We ran LDA on a 5-layer stack of BN in Ab Bc Ab Ca Ab stacking (sites lettered from the bottom, anions in capitals) (remark: not checked against measurements) and found that its spacing between the facing atomic planes of layers 1 and 2 (from the bottom) is 3.227 Å, its spacing between the facing atomic planes of layers 2 and 3 (from the bottom) is 3.232 Å, its spacing between the facing atomic planes of layers 3 and 4 (from the bottom) is 3.229 Å and its spacing between the facing atomic planes of layers 4 and 5 (from the bottom) is 3.224 Å. When a 5-layer stack of H-MoTe2 in AbA CaC AbA CaC AbA stacking (anion positions in capital letters, lowest atomic plane first) is calculated with LDA (remark: not checked against measurements), the spacing between the facing atomic planes of layers 1 and 2 (from the bottom) is 3.335 Å, the spacing between the facing atomic planes of layers 2 and 3 (from the bottom) is 3.343 Å, the spacing between the facing atomic planes of layers 3 and 4 (from the bottom) is 3.343 Å and the spacing between the facing atomic planes of layers 4 and 5 (from the bottom) is 3.335 Å. When a 5-layer stack of WS2 in AbA BcB CbC AcA CaC stacking (anion positions in capital letters, lowest atomic plane first) is calculated with optB86b-vdW (remark: not checked against measurements), the spacing between the facing atomic planes of layers 1 and 2 (from the bottom) is 3.067 Å, the spacing between the facing atomic planes of layers 2 and 3 (from the bottom) is 3.073 Å, the spacing between the facing atomic planes of layers 3 and 4 (from the bottom) is 3.066 Å and the spacing between the facing atomic planes of layers 4 and 5 (from the bottom) is 3.075 Å. When a 4 ML thick MoS2 film stacked as AbA-CaC-AcA-CbC (anion positions in capital letters, lowest atomic plane first) is calculated with optB86b-vdW (remark: not checked against measurements), the spacing between the facing atomic planes of layers 1 and 2 (from the bottom) is 3.037 Å, the spacing between the facing atomic planes of layers 2 and 3 (from the bottom) is 3.058 Å and the spacing between the facing atomic planes of layers 3 and 4 (from the bottom) is 3.037 Å. When a 6-layer stack of WSe2 in AbA BcB CaC AbA BcB CaC stacking (sites lettered from the bottom, anions in capitals) is calculated with LDA (remark: not checked against measurements), the spacing between the facing atomic planes of layers 1 and 2 (from the bottom) is 3.077 Å, the spacing between the facing atomic planes of layers 2 and 3 (from the bottom) is 3.086 Å, the spacing between the facing atomic planes of layers 3 and 4 (from the bottom) is 3.088 Å, the spacing between the facing atomic planes of layers 4 and 5 (from the bottom) is 3.086 Å and the spacing between the facing atomic planes of layers 5 and 6 (from the bottom) is 3.077 Å. We ran r2SCAN+rVV10 on a stack of MoSe2, WSe2 and WSe2 (bottom to top) in AbA BcB AbA stacking (stacking order: bottom → top, anions: uppercase, in-plane lattices: strained to match) (remark: not checked against measurements) and found that its spacing between the facing atomic planes of layers 1 and 2 (from the bottom) is 3.270 Å and its spacing between the facing atomic planes of layers 2 and 3 (from the bottom) is 3.282 Å.